Q: What does PBE give for Au substituting for Ni in Y2PtNiBi2 in R3m (1 in 4)?
A: The calculated energy gap between occupied and unoccupied states is 0.000 eV.

Task: estimate the r²SCAN result for P substituting for Ge in SnGe in P63mc (25% P).
Answer: calculated energy gap between occupied and unoccupied states 0.000 eV

Q: What does mBJ give for cubic nickel telluride (NiTe2) in Pa-3?
A: The calculated energy gap between occupied and unoccupied states is 0.000 eV.

Task: estimate the PBEsol result for a neutral Sb antisite on the In site (Sb_In) (site 6 of 6) in trigonal In6As5Sb in P3m1 (36-atom supercell).
Answer: calculated energy gap between occupied and unoccupied states 0.000 eV

Q: What does WC give for substitutional P on the Ge site (P_Ge) in orthorhombic GeSi5 in Cmc21 (25% P substitution)?
A: The calculated energy gap between occupied and unoccupied states is 0.000 eV.

Q: What does PBEsol give for substitutional As on the Si site (As_Si) (site 8 of 10) in monoclinic Sn2GeSi5 in Cm (1/30 substitution)?
A: The calculated energy gap between occupied and unoccupied states is 0.000 eV.

Task: estimate the PBEsol result for substitutional C on the N site (C_N) (next to 6 Al) in orthorhombic scandium aluminum nitride (Sc4Al3N7) in Immm (7.14% C substitution).
Answer: calculated energy gap between occupied and unoccupied states 0.000 eV

Task: estimate the LDA result for a sheet of GeSSe.
Answer: calculated energy gap between occupied and unoccupied states 0.031 eV

Q: What does PBE give for substitutional Sb on the Si site (Sb_Si) in rhombohedral Ru4GeSi3 in R3 (1/12 substitution)?
A: The calculated energy gap between occupied and unoccupied states is 0.000 eV.

Q: What does RPBE give for substitutional O on the F site (O_F) (2-fold site) in monoclinic Y4As3F3 in P2/m (16.7% O substitution)?
A: The calculated energy gap between occupied and unoccupied states is 0.000 eV.

Q: What does r²SCAN give for rhombohedral bismuth antimonide (BiSb7) in R3m?
A: The calculated energy gap between occupied and unoccupied states is 0.000 eV.

Task: estimate the PBE result for a neutral Sc-site vacancy (V_Sc) in rhombohedral scandium indium nitride (ScInN2) in R-3m (32-atom supercell).
Answer: calculated energy gap between occupied and unoccupied states 0.000 eV